Computed values

rVV10 predicts that TaSnSe3Te [P3m1] has a formation energy from the elements of -0.33 eV atom⁻¹.

DFT (r2SCAN) predicts that Co2InCu [Cm] (remark: doubtful: it includes the strain energy of another functional's geometry) has a formation energy from the elements of 0.23 eV atom⁻¹.

DFT-PBE gives Mn3Fe2O5 [R-3m] a formation energy from the elements of -1.08 eV atom⁻¹.

SevenNet-0 (machine-learned potential) gives SnSiO4 [P2] a formation energy from the elements of -2.08 eV atom⁻¹.

DFT (LDA) predicts that PtNiSi [P3m1] (remark: doubtful: it includes the strain energy of another functional's geometry) has a formation energy from the elements of -0.54 eV atom⁻¹.

revPBE gives ZrTi7N8 [P2/m] (remark: doubtful: it includes the strain energy of another functional's geometry) a formation energy from the elements of -1.55 eV atom⁻¹.

PBE+D3(BJ) predicts that Ga2Al3As4Bi [R3m] has a formation energy from the elements of -0.26 eV atom⁻¹.

SCAN gives LaPd2Si [R-3m] (remark: doubtful: it includes the strain energy of another functional's geometry) a formation energy from the elements of -0.92 eV atom⁻¹.

PET-OMAD-S (machine-learned potential) gives NbVN2 [P3m1] a formation energy from the elements of -0.93 eV atom⁻¹.

PET-OMat-S (machine-learned potential) gives Ag2Cu3NiSn2 [Pm] a formation energy from the elements of 0.04 eV atom⁻¹.

SevenNet-l3i5 (machine-learned potential) predicts that inverse spinel cadmium orthostannate [Imma] has a formation energy from the elements of -1.32 eV atom⁻¹.

DFT-PBEsol predicts that InAlP2 [Pmc2_1] has a formation energy from the elements of -0.39 eV atom⁻¹.